| crystal | system | theory | remark | result |
|---|---|---|---|---|
| a-InGaZnO₄ at a low density of 5.53 g/cm³ | Ga atom (bonded to 5 O; 3.28 Å from the defect) at an O vacancy holding one H (charge +1; as H on metal; the missing O was bonded to 3 In and 1 Ga; nearest metals Ga at 1.9 Å, In at 2.5 Å, In at 2.5 Å, In at 2.6 Å and Ga at 3.3 Å) | LAK on r2SCAN geometries | such values missed their lab check; a learned potential made the glass | ⁷¹Ga quadrupolar coupling constant C_Q 11.7 MHz |
| gallium zinc oxide (amorphous, 1 Ga per 1 Zn) | Ga atom (bonded to 4 O and 1 H; to 4 O without the defect; 1.82 Å from the defect) at an O vacancy holding two H (charge 0; as two H on metals; the missing O was bonded to 2 Ga and 1 Zn; nearest metals Ga at 1.8 Å, Zn at 1.9 Å, Ga at 2.2 Å, Zn at 3.2 Å and Ga at 3.2 Å) | LAK on r2SCAN geometries | such values missed their lab check; a learned potential made the glass | ⁷¹Ga quadrupolar coupling constant C_Q -12.8 MHz |
| amorphous Ga₂O₃ | Ga atom (bonded to 4 O; 3.73 Å from the defect) at an O vacancy holding two H (charge 0; as two H on metals; the missing O was bonded to 3 Ga; nearest metals Ga at 1.8 Å, Ga at 1.8 Å, Ga at 2.5 Å, Ga at 3.1 Å and Ga at 3.5 Å) | HSE06 on r2SCAN geometries | such values missed their lab check; a learned potential made the glass | ⁷¹Ga quadrupolar coupling constant C_Q 32.9 MHz |
| non-crystalline In–Ga–Zn oxide with [In]:[Ga]:[Zn] = 2:1:1 | Ga atom (bonded to 4 O; 2.82 Å from the defect) at interstitial H (charge +1; as a hydroxyl; nearest metals Zn at 2.3 Å, Zn at 2.3 Å, In at 2.6 Å, Ga at 2.8 Å and In at 3.0 Å) | HSE06 on r2SCAN geometries | such values missed their lab check; a learned potential made the glass | ⁷¹Ga quadrupolar coupling constant C_Q -7.4 MHz |
| non-crystalline In–Ga–Zn oxide with [In]:[Ga]:[Zn] = 1:3:2 | Ga atom (bonded to 4 O at 1.80 to 2.01 Å), undefected host, quenched structure no. 4 | DFT-r2SCAN | such values missed their lab check; a learned potential made the glass | ⁷¹Ga quadrupolar coupling constant C_Q 29.3 MHz; quadrupolar asymmetry parameter ηQ 0.78 |
| indium gallium oxide (amorphous, 1 In per 5 Ga) | Ga atom (bonded to 5 O; 3.62 Å from the defect) at interstitial H (charge -1; as H on metal; nearest metals Ga at 1.5 Å, Ga at 2.5 Å, In at 2.5 Å, Ga at 3.0 Å and Ga at 3.2 Å) | LAK on r2SCAN geometries | such values missed their lab check; a learned potential made the glass; usually not the lowest form at this charge; includes a lasting rearrangement of the glass | ⁷¹Ga quadrupolar coupling constant C_Q 22.4 MHz |